DFT results

[r2SCAN+rVV10 with HSE06 band edges] MgZnSe2 (P-4m2), Ir on Zn's site, an ordered alloy (remark: such peaks were too low in GaN): peak photon energy emitted if electron capture by the +1 charge state is radiative = 1.47 eV